First-principles data

tetragonal lead titanate, scandium dopant on a titanium site | DD-RSH-CAM (remark: this charge state isn't settled) | nearest-neighbour Sc–O distance, charge state +1: 1.99 Å | off-center displacement of Sc (charge state +1): 0.15 Å | nearest-neighbour Sc–O distance, charge state -1: 1.93 Å | off-center displacement of Sc (charge state -1): 0.06 Å
MgAl2O4 spinel [Fd-3m], Sc on Mg's site | DFT (r2SCAN) | nearest-neighbour Sc–O distance, charge state +1: 1.97 Å | off-center displacement of Sc (charge state +1): 0.00 Å